Calculated properties

With one-shot HSE06 on r2SCAN+rVV10 orbitals and geometries, we obtain for a free-standing (110) film of 6 cation layers cut from tetragonal (P42/nmc) Hf0.5Zr0.5O2 (indexed on a 3.6 × 3.6 × 5.2 Å cell, Hf and Zr in alternate planes, with 2 × (O replaced by NH) on each face per 26 Å² cell) (remark: not checked against measurements; it may have no barrier to the lower form; sensitive to the arrangement of H; only metastable; the k-mesh can miss a band edge) an ionisation energy (mean of both faces) of 6.04 eV, an electron affinity (mean of both faces) of 1.75 eV and a theoretical band gap (counting any surface states) of 4.29 eV.
Calculations on a substrate-free ZrO2 film 6 cation layers thick, cut parallel to the (110) plane of the tetragonal P42/nmc crystal (indexed with a = 3.6 Å, b = 3.6 Å, c = 5.2 Å, coverage of 4 H2O per 26 Å² on each surface) with one-shot HSE06 on r2SCAN+rVV10 orbitals and geometries (remark: this method missed its lab check; some molecules are loosely bound and turn easily; sensitive to the arrangement of H; the k-mesh can miss a band edge) yield an ionisation energy (from the bulk band edge, mean of both faces) of 7.43 eV.